PbSeO3 (space group P21/m), (001) surface, 12.8 Å film | GGA-PBE | ionization potential (IP) 5.86 eV